Ba1 Bi2 Rb4 (No. 160) by DFT (r2SCAN) → density 4.41 g/cm³, energy above competing phases 50 meV/atom, cohesive energy 1.98 eV/atom
B1 Sc1 Si1 (No. 187) by DFT (r2SCAN) → net moment 0.00 μB/atom